Simulation summary

1. K₂PtCl₄ in P4/mmm: r2SCAN+rVV10 energy of formation -1.61 eV per atom [observed: formation enthalpy -1059 kJ/mol, or -1.568 eV/atom (tetragonal)]
2. LaAg2 in Imma: r²SCAN energy of formation -0.30 eV per atom
3. Mg₂NiRuSb₂ in Ibam: r²SCAN energy of formation -0.35 eV per atom
4. BaLaAl in Cmcm: r²SCAN energy of formation -0.23 eV per atom
5. Mn2RuSe4 in C2/m: r²SCAN energy of formation -0.63 eV per atom
6. SrNi₄Sb₂ in R3̄m: r²SCAN energy of formation -0.38 eV per atom
7. K₂Na₂ThSe₄ in C2/m: r2SCAN+rVV10 energy of formation -1.60 eV per atom
8. CrPd₃Au₂ in Cmmm: r²SCAN energy of formation -0.16 eV per atom
9. Sr₂Ni₉Ge in Cmmm: r²SCAN energy of formation -0.08 eV per atom
10. Zr₂Cr₂Ge₂C in C2/m: r²SCAN energy of formation -0.49 eV per atom
11. Li₂TaN₂F in Pmmn: r²SCAN energy of formation -1.88 eV per atom
12. KTl₂TiCl₆ in P1̄: r2SCAN+U+rVV10 energy of formation -1.69 eV per atom
13. Cu₄Au₃Al₄ in I4/mmm: r²SCAN energy of formation -0.27 eV per atom
14. Y4BiAsTe2 in P2/m: r2SCAN+rVV10 energy of formation -1.55 eV per atom
15. Ag₅InGa₂ in Immm: r²SCAN energy of formation 0.02 eV per atom
16. VCrRhIr in Pmmm: r²SCAN energy of formation -0.35 eV per atom
17. YMg₈Pd₄ in I4/mmm: r²SCAN energy of formation -0.49 eV per atom
18. HfZn2Sn in P4/mmm: r²SCAN energy of formation -0.22 eV per atom
19. La₂RhAgZn₄ in Amm2: r²SCAN energy of formation -0.44 eV per atom
20. Hf10Ga3Sb3 in P-62m: r²SCAN energy of formation -0.55 eV per atom
21. Pd5Cu4Al in P4/mmm: r²SCAN energy of formation -0.34 eV per atom
22. Sc₃Ru₂Ge₃ in Cmcm: r²SCAN energy of formation -0.81 eV per atom
23. Cs4FeSbCl12 in P4/mmm: r2SCAN+U+rVV10 energy of formation -1.64 eV per atom
24. Ag(C₂H₆N₂S)(CN) in P1̄: r2SCAN+rVV10 energy of formation -0.07 eV per atom